crystal	space group	system	functional	remark	energy of formation [eV per atom]
monoclinic Ta2Re4Mo	C2/m, no. 12	-	MACE-MPA-0 (machine-learned potential)	-	-0.09
Ga2In2P3As	I-4m2	-	optB88-vdW	doubtful: it includes the strain energy of another functional's geometry	-0.26
cubic AuCuGaAl	F-43m, no. 216	-	PBEsol	-	-0.09
Sn2PtS6	-	2D sheet	rSCAN	doubtful: it includes the strain energy of another functional's geometry	-0.50
V6OsCo	Pm-3	-	BEEF-vdW	-	-0.23
monoclinic Ni2CuAuTe8	C2/m, no. 12	-	r2SCAN+rVV10	-	-0.13
orthorhombic Sn4Co2PdNi	Amm2, no. 38	-	PET-OMat-S (machine-learned potential)	-	0.01
Ti3AlN2	P63/mmc	-	MS0	doubtful: it includes the strain energy of another functional's geometry	-1.43
monoclinic Sr2Ti2SnO8	C2/m, no. 12	-	PBEsol	-	-2.84
C16H4F6P2Se2	P-1	-	r2SCAN+D3(BJ)	-	-0.30
orthorhombic Mg8SeTe7	Fmm2, no. 42	-	PBEsol+D3	doubtful: it includes the strain energy of another functional's geometry	-0.84
rhombohedral CaPb2Br6	R-3m, no. 166	-	HSE06	doubtful: it includes the strain energy of another functional's geometry	-1.45
monoclinic Pb2BiNbO6	C2/m, no. 12	-	SevenNet-0 (machine-learned potential)	-	-1.67
HfNAt	Pmmn	-	rev-vdW-DF2	-	-1.53
orthorhombic Ba2SnBi2	Cmc21, no. 36	-	PET-OMat-S (machine-learned potential)	-	-0.67
rhombohedral Co2Cu5Al	R-3m, no. 166	-	MACE-MPA-0 (machine-learned potential)	-	0.08
tetragonal Ti2MoPd	P4/mmm, no. 123	-	r²SCAN	-	-0.44
rhombohedral In2O6BrCl	R3m, no. 160	-	r²SCAN	-	-0.18
YHfPt2	P4/mmm	-	revTPSS	doubtful: it includes the strain energy of another functional's geometry	-1.04
cubic ScAgCu4	F-43m, no. 216	-	PET-OMat-S (machine-learned potential)	-	-0.20
ZnCd4S4Se	P1	-	N12	doubtful: it includes the strain energy of another functional's geometry	-0.58
tetragonal LaAgGa2Al	I-4m2, no. 119	-	HSE06	doubtful: it includes the strain energy of another functional's geometry	-0.59
rhombohedral BaRuNi3O8	R-3m, no. 166	-	r²SCAN	-	-1.42
AgCuPS4	I-4	-	PBEsol	-	-0.21
Zr5Al2Si3	R-3m	-	PET-OMat-S (machine-learned potential)	-	-0.43
VMoPd10	C2/m	-	r²SCAN	-	-0.15
AuGaS2	I-42d	-	PET-MAD-S 1.6+D3(BJ) (machine-learned potential)	-	-0.49
orthorhombic Nb2S5	Pnma, no. 62	-	r²SCAN	doubtful: it includes the strain energy of another functional's geometry	-0.87
Mg2OS	I-42d	-	PBEsol	-	-1.99
GaAl4N2P3	I-4m2	-	r²SCAN	-	-0.79
rhombohedral ZnAl4As4S	R3m, no. 160	-	LDA	doubtful: it includes the strain energy of another functional's geometry	-0.58
tetragonal TiSiC2	P-4m2, no. 115	-	RPA@r2SCAN	-	-0.06